Calculated properties

With optB88-vdW//rev-vdW-DF2, we obtain for CHOH* → CH* + OH* on N/Ti-terminated TiN(100) (remark: not checked against measurements) a ΔE of reaction with adsorbates at infinite separation of -0.70 eV.

Calculations on Na_Ca in calcium fluoride (CaF2) in Fm-3m (using elemental reference phases for the atomic chemical potentials) with DFT-HSE06 (remark: a lower state may be missing; not checked against measurements) yield a ΔH_f (E_F = E_VBM + E_g/2) of 4.17 eV, a preferred defect charge q with the electron chemical potential at mid-gap of -1 e, an E_form at the VBM (q = +1) of 7.04 eV, an E_form at the VBM (q = 0) of 7.65 eV and an E_form at the VBM (q = -1) of 8.89 eV.

Calculations on a polycrystalline CsCl-type NiAl interconnect line with a 1 nm nonconducting liner (trench twice as deep as wide, 295 K, diffuse walls, grains as long as the conductor is wide) with r2SCAN + a Boltzmann-Landauer line model (remark: not checked against measurements; some of the line model's inputs missed their lab checks; the comparison may favor copper; the grain boundaries' resistance may not be converged; the grain boundaries' resistance may depend on the cell) yield a resistance normalized to a Cu line with a 2 nm liner at 10 nm trench width of 1.33, a resistance normalized to a Cu line with a 2 nm liner at 20 nm trench width of 1.97 and a resistance normalized to a Cu line with a 2 nm liner at 50 nm trench width of 2.54.

Calculations on a zero-bias junction of w-Al0.67Sc0.33N(0001) with Al-terminated RhAl(001) on both sides (8 cation monolayers, alloy ordered with zigzag chains of the minor cation, misfit taken up by straining the CsCl-type RhAl, atomically abrupt interfaces, no domain walls) with r2SCAN+rVV10 (remark: not checked against measurements; the electrode is strained by up to 5.3%) yield an internal electric field along the film normal (positive along the polarization) of 6.4 MV/cm.

Calculations on the gas-phase insertion MoH2Cp2 + SiF2 → MoH(SiHF2)Cp2 with ωB97M-V//ωB97X-D3(BJ) (remark: this method missed its lab check on transition metals' reaction enthalpies) yield a H(products) − H(reactants) at 298 K of -188.9 kJ/mol, a Gibbs free energy of reaction at 100 °C and 1 bar of -124.7 kJ/mol, a Gibbs free energy of reaction at 200 °C and 1 bar of -107.0 kJ/mol, a Gibbs free energy of reaction at 300 °C and 1 bar of -89.4 kJ/mol and a Gibbs free energy of reaction at 400 °C and 1 bar of -71.9 kJ/mol.

Calculations on the reaction TaBr* → Ta* + Br* on Al-terminated Al3Ta(110) with harmonic transition-state theory on RPBE//rev-vdW-DF2 yield a log10(k_f/s⁻¹) at 200 °C of 2.0, a log10(k_f/s⁻¹) at 300 °C of 3.8, a log10(k_f/s⁻¹) at 400 °C of 5.1 and a log10 of the reverse rate constant in s⁻¹ at 300 °C, per site at unit coverages of 10.8.

With DFT-HSE06, we obtain for oxygen interstitial (O_i) in amorphous In-Ga oxide with In:Ga = 1:5 (peroxide configuration when the defect charge is 0, one O coordinated by two Ga (1.95, 1.98 Å), the other by Ga (1.92 Å) and In (2.58 Å)) (remark: a learned potential made the glass; not checked against measurements, and a related check on crystals missed; one site in one model) a (0/2-) thermodynamic transition level above the valence band edge of 1.58 eV.

With detailed balance with unit sticking on rev-vdW-DF2, we obtain for CH4 on the (111) surface of molybdenum (remark: this method missed its lab check on binding energies) a log10(k_d/s⁻¹) for desorption at 200 °C of 11.3, a log10(k_d/s⁻¹) for desorption at 300 °C of 11.5 and a log10(k_d/s⁻¹) for desorption at 400 °C of 11.6.

Calculations on Cu in Fm-3m (in compression along [110], other stresses relaxed) with DFT-r2SCAN yield a deformation energy (0.8% compressive strain) of 0.4 meV atom⁻¹, a deformation energy (2% compressive strain) of 2.6 meV atom⁻¹, a deformation energy (4% compressive strain) of 11.6 meV atom⁻¹ and a deformation energy (6% compressive strain) of 29.3 meV atom⁻¹.

With HSE06 on r2SCAN geometries, we obtain for an O atom (bonded to 4 Zn; 3.62 Å from the defect) at an O vacancy (charge +2; the missing O was bonded to 1 In and 2 Ga; nearest metals In at 2.5 Å, Ga at 2.6 Å, Ga at 2.8 Å, Zn at 3.3 Å and Zn at 3.3 Å) in amorphous InGaZnO4 of low density (4.75 g/cm³) (remark: such values missed their lab check; a learned potential made the glass) a ¹⁷O quadrupolar coupling constant C_Q of 2.89 MHz.

Calculations on the v_N–v_Si center in sinoite (disilicon dinitride oxide) (charge 0, spin 1/2, about C1 symmetry, nucleus: Si with 1 O at 1.62 Å and 3 N at 1.72 to 1.74 Å, 4.26 Å from the atom with the most spin) with PBEsol on HSE06 geometries (remark: the isotropic part lacks core polarization) yield a Fermi-contact hyperfine coupling a for silicon-29 of 2.10 MHz and an axial component b of the ²⁹Si hyperfine tensor (A∥ = a + 2b) of -0.15 MHz.

Calculations on a free-standing (100) film of 6 cation layers cut from antipolar orthorhombic (Pbca) ZrO2 (indexed on a 10.1 × 5.3 × 5.1 Å cell, with 1 HF taken up on each face per 27 Å² cell) with r2SCAN+rVV10 (remark: the same calculation in HSE06 missed its lab check; sensitive to the arrangement of H; the k-mesh can miss a band edge) yield an ionization energy (IE) from the bulk VBM to the mean vacuum level of the two faces of 8.32 eV.

Calculations on Cu_Ga in zinc blende gallium antimonide in F-43m (using elemental reference phases for the atomic chemical potentials) with DFT-HSE06 (remark: an unsure finite-size correction; not checked against measurements) yield a ΔH_f (E_F = E_VBM + E_g/2) of 0.98 eV, a preferred defect charge q with the electron chemical potential at mid-gap of -2 e, an E_form at the VBM (q = 0) of 1.37 eV, an E_form at the VBM (q = -1) of 1.52 eV and an E_form at the VBM (q = -2) of 1.85 eV.

With transition-state theory on r2SCAN-D4//PBE0-D3(BJ), we obtain for the gas-phase reaction AlCp3 + H2O → AlCp2(OH) + CpH (remark: not checked against measurements; the reactants first form a complex; the barrier from the reactants' complex may be much higher) a log10 of the rate per molecule in s⁻¹ at a co-reactant partial pressure of 100 Pa and 200 °C of 6.1, a log10 of the rate per molecule in s⁻¹ at a co-reactant partial pressure of 100 Pa and 300 °C of 5.3 and a log10 of the rate per molecule in s⁻¹ at a co-reactant partial pressure of 100 Pa and 400 °C of 4.7.

Calculations on the gas-phase dissociation CHF2CF2CH2F → CHF2CFCH2F + F (parent molecule: 1,1,2,2,3-pentafluoropropane) with PBE0-D3(BJ)//ωB97X-D3(BJ) (remark: not checked against measurements) yield a bond cleavage energy at 0 K of 4.84 eV.

With r2SCAN ΔSCF on r2SCAN+rVV10 geometries, we obtain for a surface Rh atom (bonded to 9 Rh, and to C of the adsorbate; 0.1 Å above the adsorbate-free surface's top heavy atom) beside reacted GaEt3 (split into C2H5Ga (on Rh) and 2 × C2H5 (on Rh)) on bare Rh(111) surface (θ = 1.01 nm⁻²) (remark: its lab check passed, but had no case like this; other products may be lower) an E_B(Rh 3d5/2) (E_F = 0, calibrated to one experimental line) of 307.07 eV, a Rh 3d5/2 CLS relative to the substrate component of -0.15 eV, a Rh 3d5/2 initial-state shift vs. the substrate line of -0.34 eV and a core-hole screening contribution to the Rh 3d5/2 BE shift relative to the substrate signal of 0.19 eV.